Calculated properties

Compound; Space group; Method; Remark; LiSrAs–AgSrAs mixing energy (P4/nmm endmembers as reference) [meV/atom]
LiAgSr₂As₂; P4̄m2; r2SCAN meta-GGA; -; -15.59
LiAg₃Sr₄As₄; I4̄2m; PBE0; doubtful: it includes the strain energy of another functional's geometry; -6.107